At the r2SCAN+rVV10 level, w-BeO with a 180° domain wall on (11-20) (the armchair inversion boundary) shows a mean bond length d_av of Be away from the domain wall of 1.643 Å, an avg. Be bond length, DW region of 1.635 Å and a mean Be bond length at the transition state for domain-wall motion of 1.630 Å.

At the r2SCAN+rVV10 level, Be-substituted rocksalt MgO (8 Be_Mg per 16-f.u. cell) (one quasi-random cell, stress-free, space group P1) (remark: not checked against measurements; the rock-salt cell is probably only metastable) shows a ⟨Be–X⟩ bond length of 1.584 Å, a shortest Be bond length of 1.520 Å, a Be effective coordination number of 3, a maximum beryllium offset with respect to its site in the ideal structure of 1.20 Å, a ⟨Mg–X⟩ bond length of 2.061 Å and a shortest Mg bond length of 1.922 Å.